Computed values

According to DFT-PBEsol, Ta in Im-3m has a density of states within about 0.2 eV of the Fermi level of 1.300 states/eV per atom, a mean Fermi velocity of 6.164 10⁵ m/s, a shear modulus (Hill average) of 73.63 GPa, a Young's modulus (Hill average) of 197.5 GPa, an elastic constant C11 of 286.9 GPa and an elastic constant C12 of 167.3 GPa. In the lab, it shows a shear modulus of 69.2 GPa (bcc), a Young's modulus of 186 GPa (wire), a C11 of 261 GPa (bcc) and a C12 of 157.4 GPa (single crystal, 300 K, adiabatic).
According to PBE+D3(BJ), Mo2S3Se in P3m1 ([1-100] axis strained uniaxially by +1.5%) has a mean transverse strain of -0.267 %.
At the DFT-PBE level, La2AuZn in P4/mmm (+0.8% (001) biaxial strain) shows a volume of 27.1 Å³/atom.
At the DFT-PBEsol level, TiRuO4 in Pmn21 ([001] axis strained uniaxially by -1.5%) shows a longest distance from O to its first shell of neighbours of 1.982 Å and a mean transverse strain of 0.634 %.
According to DFT-PBEsol, NaCuHfN2 in P-4m2 has a mean electron effective mass of 0.29 m_e.
At the DFT (LDA) level, RbNiF3 in Pm-3m shows a theoretical band gap of 0.91 eV.
At the MACE-MPA-0 (machine-learned potential) level, BiCu2PS2 in I4/mmm shows a volume of 21.6 Å³/atom.
At the PET-OMat-S (machine-learned potential) level, CaMnFeBi2 in I-4m2 shows an elastic constant C44 of 21.38 GPa and a Poisson's ratio (Hill average) of 0.338.
At the DFT-PBEsol level, K2PtC2 in P-3m1 (+1.5% (11-20) biaxial strain) (remark: doubtful) shows an energy relative to the unstrained cell of 5.477 meV/atom.
At the PET-MAD-S 1.6 (machine-learned potential) level, HgS in P63mc shows a formation energy of -0.23 eV/atom. Experiment gives HgS (phase not stated) a formation enthalpy of -58.2 kJ/mol (298 K).
According to optB86b-vdW, TaCrC2 in P4/mmm has a theoretical band gap of 0.00 eV.
At the WC level, W5Mo3 in P2 shows a density of states within about 0.2 eV of the Fermi level of 0.506 states/eV per atom.